Relaxed structures from a DFT study of these cases:
- tetrakis(dimethylamido)hafnium adsorbed on a full inhibitor layer of octylphosphonic acid (bound by OctPO3H2 → PC8H18O3* + ½ H2; 5.7 per nm²) on bare Ru(0001)
- the reaction Hf(NMe2)4 → Hf(NMe2)3* + NMe2* (Hf(NMe2)4 = tetrakis(dimethylamido)hafnium) at a full inhibitor layer of octylphosphonic acid (bound by OctPO3H2 → PC8H18O3* + ½ H2; 5.7 per nm²) on bare Ru(0001)
- the reaction [C8H18O3P]H* + Hf(NMe2)4 → [C8H18O3P]Hf(NMe2)3* + HNMe2 (Hf(NMe2)4 = tetrakis(dimethylamido)hafnium) at a full inhibitor layer of octylphosphonic acid (bound by OctPO3H2 → PC8H18O3* + ½ H2; 5.7 per nm²) on bare Ru(0001)
- the reaction Hf(NMe2)4 → C8H23HfN4* + H* (by C-H scission; Hf(NMe2)4 = tetrakis(dimethylamido)hafnium) at a full inhibitor layer of octylphosphonic acid (bound by OctPO3H2 → PC8H18O3* + ½ H2; 5.7 per nm²) on bare Ru(0001)
- tetrakis(dimethylamido)hafnium adsorbed on a full inhibitor layer of octylphosphonic acid (bound by OctPO3H2 → PC8H18O3* + ½ H2; 5.7 per nm²), less one molecule per cell, on bare Ru(0001)
- the reaction [C8H17O3P]H* + Hf(NMe2)4 → [C8H17O3P]Hf(NMe2)3* + HNMe2 (Hf(NMe2)4 = tetrakis(dimethylamido)hafnium) at a full inhibitor layer of octylphosphonic acid (bound by OctPO3H2 → PC8H18O3* + ½ H2; 5.7 per nm²), less one molecule per cell, on bare Ru(0001)
- the reaction Hf(NMe2)4 → C8H23HfN4* + H* (by C-H scission; Hf(NMe2)4 = tetrakis(dimethylamido)hafnium) at a full inhibitor layer of octylphosphonic acid (bound by OctPO3H2 → PC8H18O3* + ½ H2; 5.7 per nm²), less one molecule per cell, on bare Ru(0001)
- the reaction Hf(NMe2)4 → Hf(NMe2)3* + NMe2* (Hf(NMe2)4 = tetrakis(dimethylamido)hafnium) at a full inhibitor layer of octylphosphonic acid (bound by OctPO3H2 → PC8H18O3* + ½ H2; 5.7 per nm²), less one molecule per cell, on bare Ru(0001)

They can include metastable forms and reference structures, such as a clean host or a free molecule. Learned potentials proposed many of the starting structures, and made any amorphous part.

A slab (C80H186HfN4O27P9Ru100), relaxed in r2SCAN+rVV10 with the first 50 atoms held:
407
Lattice="13.485 0 0 -6.7425 11.6784 0 0 0 40" pbc="T T F"
Ru 0 1.557 6
Ru 2.697 1.557 6
Ru 5.394 1.557 6
Ru 8.091 1.557 6
Ru 10.788 1.557 6
Ru -1.349 3.893 6
Ru 1.348 3.893 6
Ru 4.045 3.893 6
Ru 6.742 3.893 6
Ru 9.439 3.893 6
Ru -2.697 6.229 6
Ru 0 6.229 6
Ru 2.697 6.229 6
Ru 5.394 6.229 6
Ru 8.091 6.229 6
Ru -4.046 8.564 6
Ru -1.349 8.564 6
Ru 1.348 8.564 6
Ru 4.045 8.564 6
Ru 6.742 8.564 6
Ru -5.394 10.9 6
Ru -2.697 10.9 6
Ru 0 10.9 6
Ru 2.697 10.9 6
Ru 5.394 10.9 6
Ru 1.348 0.779 8.126
Ru 4.045 0.779 8.126
Ru 6.742 0.779 8.126
Ru 9.439 0.779 8.126
Ru 12.136 0.779 8.126
Ru 0 3.114 8.126
Ru 2.697 3.114 8.126
Ru 5.394 3.114 8.126
Ru 8.091 3.114 8.126
Ru 10.788 3.114 8.126
Ru -1.349 5.45 8.126
Ru 1.348 5.45 8.126
Ru 4.045 5.45 8.126
Ru 6.742 5.45 8.126
Ru 9.439 5.45 8.126
Ru -2.697 7.786 8.126
Ru 0 7.786 8.126
Ru 2.697 7.786 8.126
Ru 5.394 7.786 8.126
Ru 8.091 7.786 8.126
Ru -4.046 10.121 8.126
Ru -1.349 10.121 8.126
Ru 1.348 10.121 8.126
Ru 4.045 10.121 8.126
Ru 6.742 10.121 8.126
Ru 2.701 1.549 10.235
Ru 5.391 1.559 10.247
Ru 8.104 1.556 10.245
Ru -1.353 3.898 10.25
Ru 1.35 3.893 10.232
Ru 4.054 3.902 10.248
Ru -5.397 10.896 10.249
Ru -0.001 10.89 10.248
Ru -0.005 1.552 10.254
Ru 10.784 1.559 10.267
Ru 6.746 3.898 10.26
Ru 9.441 3.903 10.258
Ru -2.695 6.238 10.275
Ru -0.004 6.228 10.254
Ru 2.704 6.225 10.266
Ru 5.399 6.233 10.281
Ru 8.095 6.235 10.277
Ru -4.045 8.556 10.273
Ru -1.359 8.557 10.269
Ru 1.348 8.557 10.256
Ru 4.053 8.557 10.275
Ru 6.742 8.552 10.268
Ru -2.696 10.896 10.256
Ru 2.702 10.898 10.259
Ru 5.393 10.896 10.255
Ru 2.701 3.103 12.236
Ru 1.361 0.781 12.269
Ru 4.06 0.784 12.289
Ru 6.75 0.79 12.251
Ru 9.431 0.77 12.316
Ru 12.124 0.782 12.297
Ru 0.013 3.124 12.27
Ru 5.395 3.103 12.28
Ru 8.116 3.096 12.265
Ru 10.81 3.143 12.291
Ru 1.329 5.427 12.266
Ru 4.051 5.449 12.309
Ru 6.757 5.445 12.325
Ru -1.342 5.453 12.271
Ru 9.456 5.469 12.324
Ru -0.004 7.774 12.296
Ru 2.695 7.768 12.303
Ru 5.416 7.778 12.341
Ru 8.087 7.785 12.296
Ru -4.048 10.132 12.287
Ru -1.34 10.119 12.285
Ru 1.351 10.094 12.272
Ru 4.054 10.123 12.297
Ru 6.741 10.12 12.276
Ru -2.718 7.791 12.355
O 2.725 3.07 14.278
O 8.246 3.055 14.316
O 1.44 9.987 14.329
O 6.774 10.226 14.332
O 1.384 0.747 14.402
O 4.241 0.788 14.402
O 6.712 0.835 14.437
O 12.051 0.903 14.41
O 11.067 3.3 14.401
O 1.151 5.363 14.355
O 0.106 7.673 14.438
O -1.266 10.246 14.355
O 9.239 0.568 14.52
O 0.044 2.951 14.538
O 6.896 5.121 14.53
O 3.957 5.337 14.521
O 9.388 5.376 14.509
O 3.981 10.157 14.461
O -4.181 10.279 14.544
H 0.759 2.257 14.637
O 5.234 3.241 14.617
H 5.937 3.989 14.622
H 7.715 0.716 14.652
O 2.582 7.436 14.719
O 5.231 8.023 14.656
O -3.145 8.091 14.684
H 4.711 8.92 14.669
H -3.922 9.282 14.726
H 3.277 6.697 14.754
P 12.092 2.324 14.922
P 3.8 3.879 14.944
P 8.257 4.441 14.929
P 2.631 10.754 14.896
P -5.549 11.003 14.903
P -1.316 11.663 14.884
P 1.166 6.732 14.986
H -2.997 5.753 15.453
H -0.609 8.377 15.516
H 6.159 5.72 15.672
O 7.565 7.994 15.787
P -2.56 7.756 16.038
P 6.115 7.768 15.957
O -2.359 6.208 16.123
O 5.775 6.303 16.403
O -1.195 8.426 16.352
C 11.973 2.254 16.708
C 3.398 3.611 16.679
H 2.305 3.692 16.676
C 8.239 4.085 16.701
C 2.388 10.574 16.672
C -5.876 11.023 16.663
H 6.526 11.183 16.653
C -1.331 11.535 16.677
H 3.596 2.542 16.824
H 8.925 3.236 16.802
H -0.071 6.122 16.849
C 0.974 6.43 16.753
H 1.298 10.559 16.775
H 10.912 2.047 16.861
H 7.237 3.667 16.87
H 1.569 5.53 16.932
H 2.713 9.561 16.913
H -0.83 10.596 16.921
H -2.39 11.354 16.897
H 12.5 1.353 17.029
H -5.734 9.997 17.007
H 5.279 9.714 17.121
H 5.552 1.954 17.241
H -1.497 4.371 17.179
H -3.66 9.451 17.174
H 1.349 1.366 17.274
H 4.276 8.28 17.313
C 5.309 8.641 17.308
H 9.385 0.9 17.406
H -4.485 7.93 17.44
C -3.502 8.396 17.423
H 7.026 1.045 17.488
H 8.046 6.084 17.492
C 1.489 0.339 17.629
C 5.934 0.982 17.565
C -1.102 3.436 17.582
H -0.009 3.531 17.597
H 3.818 5.508 17.607
H 0.852 8.435 17.561
H 4.053 11.56 17.645
H 2.571 0.189 17.713
C 8.546 5.148 17.749
C 2.959 11.564 17.672
H 5.071 4.331 17.849
C 3.983 4.445 17.804
H 9.62 5.351 17.759
C 1.315 7.479 17.806
H 2.399 7.64 17.832
C 5.981 8.304 18.64
H 7.024 8.641 18.622
H -1.745 8.665 18.654
H 6.014 7.215 18.757
C -2.769 8.293 18.761
H 13.229 0.265 18.876
H 10.75 3.174 18.938
C 0.83 0.136 18.991
H 4.414 0.699 19.045
C 5.512 0.693 19.005
C -1.639 3.189 18.99
H 2.273 4.125 19.067
C 3.367 4.067 19.143
H 7 4.61 19.137
C 8.095 4.692 19.131
H -0.244 6.86 19.134
H -2.691 7.241 19.057
H 1.373 11.241 19.077
C 2.471 11.218 19.071
C 0.837 7.03 19.182
H 12.136 2.177 19.302
H 8.47 3.677 19.327
H 2.741 10.179 19.288
H -5.776 10.767 19.287
H -0.939 11.341 19.256
H 3.59 3.017 19.371
H 1.282 6.057 19.422
H -3.494 10.144 19.578
H 5.223 10.007 19.72
H -1.54 5.177 19.832
H 4.228 8.567 19.845
C 5.268 8.916 19.834
H 1.123 2.079 19.888
H 5.772 2.664 19.852
H -4.511 8.759 19.944
C -3.466 9.083 19.861
H 9.468 1.473 20.002
H 8.196 6.635 20.05
C 1.313 1.024 20.122
C 6.043 1.627 20.082
H 7.139 1.597 20.099
C -1.217 4.159 20.082
H 3.586 5.998 20.069
H 0.666 8.977 20.093
C 9.734 0.425 20.192
H 10.832 0.393 20.21
H 2.401 0.926 20.232
H -0.121 4.195 20.151
H 4.937 4.915 20.346
C 3.84 4.951 20.288
C 8.535 5.613 20.259
H 9.632 5.655 20.289
C 1.138 8.008 20.309
H 2.217 8.204 20.353
H 6.97 8.902 21.149
H -1.742 9.266 21.136
C 5.922 8.574 21.165
C -2.787 8.936 21.214
H 13.038 0.756 21.33
H 5.946 7.483 21.291
C 0.641 0.652 21.437
H 4.393 1.294 21.415
C -1.801 3.742 21.427
H 10.589 3.734 21.354
H 8.093 0.018 21.517
C 5.49 1.241 21.45
H -2.752 7.871 21.481
C 2.448 11.664 21.543
H 5.726 0.185 21.647
H -1.514 2.702 21.628
H 2.155 4.57 21.571
C 3.252 4.553 21.633
H 6.912 5.16 21.591
C 8.01 5.176 21.618
H -0.411 7.307 21.616
H -5.922 11.266 21.637
C 0.666 7.499 21.663
H 2.707 10.611 21.7
H 8.315 4.138 21.813
H 3.52 3.512 21.853
H 1.133 6.527 21.864
H -3.481 10.777 22.092
H 5.168 10.298 22.203
C -3.482 9.705 22.329
H 5.753 3.142 22.435
H -1.693 5.641 22.445
H 4.17 8.866 22.371
C 5.212 9.211 22.35
H -4.536 9.402 22.37
H 0.893 2.53 22.467
C 1.115 1.467 22.628
H 9.439 1.861 22.583
C 5.987 2.085 22.614
C -1.383 4.601 22.609
H 3.412 6.484 22.578
H 8.18 7.101 22.565
H 0.49 9.417 22.635
C 9.688 0.801 22.725
H 2.21 1.398 22.701
H 7.081 2.027 22.672
H -0.286 4.627 22.678
H 10.785 0.757 22.765
C 3.713 5.445 22.776
H 4.812 5.454 22.805
C 8.469 6.061 22.767
H 9.565 6.056 22.819
C 0.956 8.44 22.824
H 2.035 8.633 22.884
C 5.864 8.913 23.692
H 6.91 9.249 23.666
C -2.849 9.482 23.694
H -1.798 9.801 23.666
C 0.502 1.011 23.944
H -0.591 1.091 23.879
H 4.288 1.742 23.877
C 5.38 1.651 23.943
C -1.955 4.103 23.93
H 10.435 4.11 23.875
H 5.897 7.828 23.851
H -2.835 8.405 23.91
C 9.116 0.309 24.047
H 8.021 0.367 24.008
H 5.58 0.583 24.098
H -1.671 3.053 24.067
H 2.089 5.009 24.12
C 3.187 5.016 24.14
H 6.804 5.649 24.057
C 7.899 5.637 24.114
H -0.608 7.699 24.085
H -6.024 11.625 24.088
C 0.466 7.893 24.158
H 2.611 10.925 24.161
H 3.487 3.98 24.331
H 8.173 4.593 24.313
H 0.933 6.919 24.341
H -3.593 11.28 24.604
H 5.091 10.656 24.674
H -4.617 9.878 24.838
C -3.571 10.206 24.821
H 4.114 9.22 24.891
C 5.15 9.578 24.86
H 0.752 2.867 25.036
H 5.699 3.517 25.003
H -1.792 5.965 25.033
C 1.011 1.809 25.134
C 5.891 2.449 25.134
C -1.486 4.918 25.124
H 3.345 6.946 25.117
H 8.103 7.568 25.073
H 2.101 1.745 25.208
H 9.403 2.149 25.164
H -0.395 4.91 25.191
H 0.302 9.808 25.163
H 10.717 0.99 25.341
C 9.63 1.083 25.251
H 6.971 2.323 25.255
C 3.683 5.916 25.263
H 4.777 5.932 25.293
C 8.37 6.525 25.255
C 0.739 8.821 25.333
H 9.456 6.474 25.357
H 1.813 8.964 25.484
H 0.595 1.452 26.076
H 5.413 2.134 26.064
H -1.875 4.537 26.072
H 9.188 0.721 26.183
H 3.329 5.585 26.241
H 7.934 6.229 26.212
C 5.819 9.323 26.203
H 6.842 9.712 26.21
C -2.94 9.966 26.185
H -1.913 10.339 26.213
H 0.324 8.426 26.263
H 5.874 8.252 26.417
H -2.907 8.897 26.416
H 9.403 4.174 26.783
H 0.917 5.8 26.757
H 5.276 9.801 27.02
H -3.498 10.463 26.98
H 1.998 3.616 27.109
H 12.034 1.965 27.341
H -3.072 6.458 27.505
C 9.496 3.893 27.844
C 0.662 5.806 27.828
H 12.914 0.533 27.891
H 9.645 2.812 27.889
H -0.266 6.377 27.932
H 11.152 0.627 28.088
C 12.084 1.212 28.141
C 1.719 3.69 28.172
H 8.529 4.118 28.32
H 1.459 6.364 28.345
N 0.513 4.468 28.357
N 10.582 4.585 28.499
C -3.099 6.02 28.514
H 1.587 2.675 28.554
H 2.577 4.14 28.699
H 9.418 6.291 28.963
H -2.321 6.513 29.11
Hf -1.181 3.862 29.327
N 12.264 1.841 29.433
H 13.228 0.212 30.373
C 12.367 0.884 30.508
H 11.471 0.249 30.573
N -1.045 4.614 31.211
H 1.032 4.894 31.26
H 12.486 1.4 31.462
H 10.357 4.521 31.481
C 0.155 5.051 31.891
C -2.229 4.837 32.017
H 0.111 6.121 32.147
H -2.351 5.9 32.277
H 0.31 4.502 32.831
H -2.188 4.275 32.962

A slab (C80H186HfN4O27P9Ru100), relaxed in r2SCAN+rVV10 with the first 50 atoms held:
407
Lattice="13.485 0 0 -6.7425 11.6784 0 0 0 40" pbc="T T F"
Ru 0 1.557 6
Ru 2.697 1.557 6
Ru 5.394 1.557 6
Ru 8.091 1.557 6
Ru 10.788 1.557 6
Ru -1.349 3.893 6
Ru 1.348 3.893 6
Ru 4.045 3.893 6
Ru 6.742 3.893 6
Ru 9.439 3.893 6
Ru -2.697 6.229 6
Ru 0 6.229 6
Ru 2.697 6.229 6
Ru 5.394 6.229 6
Ru 8.091 6.229 6
Ru -4.046 8.564 6
Ru -1.349 8.564 6
Ru 1.348 8.564 6
Ru 4.045 8.564 6
Ru 6.742 8.564 6
Ru -5.394 10.9 6
Ru -2.697 10.9 6
Ru 0 10.9 6
Ru 2.697 10.9 6
Ru 5.394 10.9 6
Ru 1.348 0.779 8.126
Ru 4.045 0.779 8.126
Ru 6.742 0.779 8.126
Ru 9.439 0.779 8.126
Ru 12.136 0.779 8.126
Ru 0 3.114 8.126
Ru 2.697 3.114 8.126
Ru 5.394 3.114 8.126
Ru 8.091 3.114 8.126
Ru 10.788 3.114 8.126
Ru -1.349 5.45 8.126
Ru 1.348 5.45 8.126
Ru 4.045 5.45 8.126
Ru 6.742 5.45 8.126
Ru 9.439 5.45 8.126
Ru -2.697 7.786 8.126
Ru 0 7.786 8.126
Ru 2.697 7.786 8.126
Ru 5.394 7.786 8.126
Ru 8.091 7.786 8.126
Ru -4.046 10.121 8.126
Ru -1.349 10.121 8.126
Ru 1.348 10.121 8.126
Ru 4.045 10.121 8.126
Ru 6.742 10.121 8.126
Ru 0 1.547 10.249
Ru 2.701 1.551 10.242
Ru -1.356 3.898 10.246
Ru 1.355 3.893 10.231
Ru -0.004 6.233 10.25
Ru 5.403 1.558 10.27
Ru 8.094 1.555 10.261
Ru 10.788 1.561 10.264
Ru 4.055 3.893 10.253
Ru 6.741 3.894 10.264
Ru 9.435 3.895 10.256
Ru -2.694 6.24 10.261
Ru 2.699 6.23 10.262
Ru 5.392 6.236 10.253
Ru 8.09 6.234 10.26
Ru -4.044 8.559 10.263
Ru -1.358 8.558 10.27
Ru 1.35 8.564 10.262
Ru 4.049 8.565 10.264
Ru 6.739 8.56 10.257
Ru -5.399 10.895 10.255
Ru -2.695 10.895 10.255
Ru 0.004 10.896 10.263
Ru 2.704 10.895 10.266
Ru 5.395 10.896 10.264
Ru 1.362 0.78 12.279
Ru 4.051 0.772 12.289
Ru 6.759 0.777 12.309
Ru 9.452 0.786 12.297
Ru 12.138 0.796 12.297
Ru 0.011 3.118 12.251
Ru 2.684 3.103 12.254
Ru 5.395 3.114 12.311
Ru 8.09 3.109 12.293
Ru 10.796 3.146 12.293
Ru 1.323 5.434 12.26
Ru -1.351 5.463 12.259
Ru 4.054 5.456 12.293
Ru 6.735 5.476 12.308
Ru 9.444 5.464 12.282
Ru -0.001 7.776 12.299
Ru 2.715 7.769 12.31
Ru 5.407 7.784 12.28
Ru 8.069 7.784 12.281
Ru -4.043 10.122 12.286
Ru -1.349 10.115 12.28
Ru 1.363 10.105 12.292
Ru 4.072 10.114 12.317
Ru 6.739 10.106 12.304
Ru -2.719 7.78 12.351
O 2.661 3.131 14.298
O -1.342 10.18 14.339
O 1.421 0.707 14.354
O 12.141 0.999 14.389
O 8.096 3.182 14.366
O 10.965 3.281 14.415
O 3.986 5.322 14.436
O 1.099 5.367 14.39
O 6.848 5.404 14.441
O 9.351 5.408 14.362
O 1.471 10.057 14.383
O 6.828 10.178 14.389
O 6.776 0.702 14.514
O 0.008 3.085 14.458
O 5.159 3.093 14.493
O 0.168 7.722 14.451
O -4.127 10.234 14.505
O 4.022 10.247 14.47
O 9.347 0.653 14.597
O 4.316 0.767 14.587
H 4.668 1.762 14.603
H 8.401 0.961 14.71
H 0.309 4.011 14.694
H 3.33 6.657 14.748
O 2.626 7.397 14.687
O -3.212 7.966 14.729
H -3.904 9.262 14.761
P -1.382 2.416 14.91
P 3.864 3.86 14.874
P 8.115 4.626 14.855
P -5.486 10.992 14.912
P 1.2 6.758 15
P 2.681 10.755 14.958
P -1.159 11.544 14.959
H -2.862 5.517 15.179
H 5.928 6.399 15.218
H -0.67 8.287 15.534
O 5.352 7.065 15.715
H 5.078 9.717 15.662
O -2.161 5.94 15.799
P -2.554 7.451 15.986
O 7.6 8.113 16.254
O -1.258 8.223 16.363
C 8.246 4.601 16.648
P 6.166 8.062 16.605
O 5.315 9.384 16.573
C 12.085 2.295 16.696
C 3.611 3.688 16.651
C 2.524 10.562 16.733
C -5.575 11.06 16.701
C -1.19 11.159 16.721
H 6.724 3.087 16.796
H 2.524 3.637 16.777
C 1.065 6.437 16.764
H -0.558 10.271 16.771
H 12.58 1.341 16.902
H 11.028 2.151 16.941
H 3.963 2.674 16.874
H 9.306 4.712 16.896
H 1.675 5.537 16.891
H 0.029 6.118 16.904
H 2.792 9.512 16.871
H 1.453 10.636 16.939
H -2.201 10.766 16.882
H 6.842 11.125 16.927
H 7.739 5.501 17.01
H -5.294 10.056 17.028
H 2.971 0.516 17.145
H 8.337 2.505 17.1
H 1.492 1.428 17.334
C 7.665 3.349 17.292
H 0.236 3.56 17.342
H 5.279 4.805 17.44
H 4.352 11.471 17.44
C 1.935 0.438 17.489
H -1.351 4.306 17.502
H 3.767 5.665 17.501
H 9.129 7.049 17.51
C -3.446 7.643 17.532
C -0.809 3.362 17.609
C 4.212 4.674 17.637
H -3.778 8.685 17.565
H 6.961 0.799 17.684
H 9.647 0.752 17.743
H 2.517 7.717 17.709
H 0.879 8.37 17.722
C 3.302 11.41 17.729
C 5.948 0.418 17.849
C 1.461 7.45 17.828
H 5.294 1.296 17.894
C 5.926 7.592 18.325
H 6.408 6.618 18.457
H 4.856 7.442 18.504
H -2.267 6.278 18.733
C -2.565 7.335 18.743
H -1.642 7.918 18.675
C 7.427 3.545 18.78
H 6.823 4.449 18.905
C 1.882 0.031 18.962
C -0.899 2.831 19.036
H -0.356 1.877 19.081
C 3.987 4.161 19.055
H 7.558 8.758 19.119
H 3.63 9.786 19.079
H -0.24 10.424 19.081
H -4.365 10.733 19.059
C 3.187 10.79 19.116
H 11.539 2.579 19.241
H 6.817 2.727 19.168
H 4.5 3.197 19.153
H 2.92 3.932 19.183
C 1.241 6.844 19.21
H 5.997 9.553 19.224
C -0.849 11.334 19.177
H -5.909 11.52 19.232
H 9.341 4.447 19.285
H 1.785 5.892 19.26
H 0.183 6.585 19.323
C 6.498 8.584 19.334
H -1.876 10.984 19.349
H 2.125 10.638 19.353
H 3.524 1.197 19.749
H 9.217 2.736 19.673
C 8.656 3.68 19.671
H 11.647 0.035 20.048
C 2.478 0.977 19.993
H 1.952 1.939 19.974
H 0.647 4.013 19.985
H 5.475 5.38 20.022
H -3.648 8.686 20.016
C -3.244 7.666 20.067
H 7.405 0.78 20.219
C -0.396 3.722 20.16
H -0.973 4.656 20.187
C 4.441 5.068 20.186
H 3.851 5.991 20.194
H 9.379 7.005 20.235
H 2.723 8.013 20.249
C 3.832 11.582 20.244
H 10.149 0.915 20.274
C 6.371 0.449 20.386
C 1.675 7.716 20.378
H 1.099 8.65 20.381
H 5.772 1.364 20.483
H 6.843 7.102 20.846
C 6.34 8.075 20.76
H 5.279 7.875 20.959
H -1.412 8.223 21.03
C 8.224 4.04 21.087
H 7.733 5.022 21.058
C -2.277 7.578 21.239
H -1.878 6.557 21.311
C 2.389 0.361 21.386
H 7.448 3.332 21.41
H -3.817 11.08 21.379
H 0.09 2.086 21.459
C -0.519 2.999 21.494
H 4.913 3.436 21.485
C 4.354 4.38 21.538
H 1.341 0.104 21.592
H 11.931 2.656 21.611
H 7.952 9.187 21.645
H 4.097 9.923 21.586
H 0.143 10.433 21.617
C 3.63 10.917 21.598
H 3.314 4.096 21.744
H 2.055 6.05 21.674
C 1.515 7.004 21.715
C -0.44 11.36 21.7
H 10.116 4.765 21.838
C 6.887 9.005 21.828
H 6.396 9.984 21.751
H 2.558 10.736 21.751
H 0.462 6.742 21.867
H -1.477 11.049 21.891
C 9.319 4.073 22.141
H 9.786 3.083 22.219
H 3.966 1.48 22.345
C 2.918 1.215 22.529
H 5.929 5.511 22.459
H -3.281 9 22.5
H 11.987 0.228 22.636
H 2.369 2.164 22.567
H 0.904 4.167 22.625
C -2.882 7.979 22.576
H 7.859 0.786 22.698
C -0.13 3.81 22.719
C 4.901 5.209 22.689
H 3.063 8.095 22.736
C 10.914 0.037 22.775
H 10.436 1.026 22.794
H -0.755 4.711 22.779
H 4.33 6.14 22.783
H -3.743 7.335 22.801
C 6.813 0.499 22.88
H 6.251 1.442 22.937
C 2.017 7.805 22.906
H 1.459 8.748 22.979
C 6.7 8.453 23.235
H 7.19 7.473 23.308
H 8.306 5.475 23.406
H 5.633 8.262 23.415
C 8.768 4.485 23.502
H -1.024 8.56 23.491
C -1.883 7.916 23.722
H 7.955 3.802 23.777
H -1.479 6.897 23.796
H -3.39 11.236 23.815
C 2.797 0.503 23.87
H 0.368 2.121 23.947
H 5.461 3.53 23.893
H 1.751 0.22 24.027
C -0.28 3.005 24.002
C 4.889 4.459 24.011
H -1.302 2.62 24.058
H 2.465 6.107 24.145
H 4.437 10.047 24.097
C 3.944 11.025 24.112
H 3.863 4.146 24.244
C 1.918 7.054 24.228
H -5.156 9.498 24.152
H 6.812 10.371 24.19
H 0.531 10.517 24.164
H 2.874 10.814 24.229
C -0.028 11.459 24.22
H -2.848 5.182 24.349
C 7.252 9.372 24.311
H 0.872 6.781 24.414
H -1.072 11.18 24.405
C 9.811 4.514 24.608
H 10.233 3.52 24.776
H 4.33 1.61 24.936
H 6.476 5.597 24.948
H -2.824 9.36 25.002
C 3.285 1.317 25.059
C -2.471 8.324 25.065
H 12.258 0.348 25.226
H 8.286 0.893 25.218
H 2.698 2.232 25.174
H 1.063 4.192 25.22
C 5.458 5.267 25.167
H 3.497 8.154 25.227
C 11.185 0.152 25.302
C 0.043 3.802 25.255
H -3.36 7.715 25.271
C 7.239 0.621 25.376
H 10.683 1.122 25.361
H -0.628 4.661 25.357
H 4.856 6.159 25.357
C 2.456 7.862 25.399
H 6.671 1.551 25.474
H 1.883 8.785 25.528
H 9.386 4.859 25.553
C 7.012 8.895 25.737
H 7.407 7.878 25.851
H 5.932 8.823 25.922
H 3.203 0.75 25.989
H -0.583 8.794 26.024
H 5.486 4.683 26.088
H -0.051 3.197 26.16
C -1.475 8.189 26.208
H 4.262 11.309 26.244
H 7.173 0.089 26.327
H -1.149 7.151 26.316
H 2.42 7.31 26.341
H 2.824 4.769 26.607
H -4.748 9.869 26.613
H -6.224 10.833 26.677
C 7.655 9.817 26.764
H 0.7 6.071 27.211
H -1.904 8.503 27.161
H 2.467 10.043 27.447
C 2.92 4.614 27.694
H 5.432 6.906 27.798
H 7.475 9.479 27.786
H 2.395 3.676 27.932
H 3.979 4.469 27.916
H 4.863 10.183 28.106
H 6.462 5.551 28.274
C 0.962 5.868 28.261
N 2.39 5.726 28.449
H 1.392 8.972 28.35
C 2.247 9.648 28.451
H 0.421 4.957 28.559
C 6.07 6.524 28.608
H 6.924 7.214 28.693
H 0.566 6.693 28.865
N 3.386 8.967 29.024
C 4.54 9.84 29.101
H 1.928 10.5 29.072
H 5.386 9.325 29.564
Hf 3.408 7.025 29.657
H 4.329 10.74 29.7
N 5.33 6.42 29.85
H 6.55 4.942 30.74
C 6.142 5.943 30.943
H 6.998 6.608 31.132
H 2.141 4.92 31.33
N 2.505 6.986 31.477
H 5.549 5.889 31.858
H 2.641 9.03 31.925
C 1.973 5.751 32.02
H 0.889 5.82 32.201
C 2.256 8.106 32.36
H 1.18 8.242 32.549
H 2.446 5.493 32.979
H 2.739 7.964 33.338
